Calculated properties

Q: What does r²SCAN+rVV10 give for the reaction O-Sb(NMe2)2* + H2O → O-Sb(NMe2)(OH)* + HNMe2 (co-reactant's ligand exchange; following O-H* + Sb(NMe2)3 → O-Sb(NMe2)2* + HNMe2; the grafted Sb is bonded to one O of the surface) on α-cristobalite SiO2(101) with 4.9 single silanols per nm² (1.63 nm² cell) (remark: this method missed its lab check on barriers; a higher saddle may lie on the way; the saddle covers only a later part of the step)?
A: The activation energy with respect to the adsorbed reactant is 0.33 eV and the energy of the transition state above the separated reactants is -0.38 eV.